Formula, Symmetry, Case, Functional, Remark, Result
Ti6N2O, "P-31m, no. 162", -, DFT (r2SCAN), -, "near-Fermi-level density of states (DOS, window half-width ≈ 0.2 eV) 0.740 states/eV per atom"
BiAlB2O6, C2, -, DFT (PBEsol), -, volume 14 Å3/atom
rocksalt scandium monoselenide, -, "cobalt substituting for scandium, site fraction 1/16", DFT (PBEsol), doubtful, ΔE_sub 1.6 eV
Cs3RbNi2Bi4, Amm2, -, PET-OMat-S+D3(BJ) (machine-learned potential), -, volume 37 Å3/atom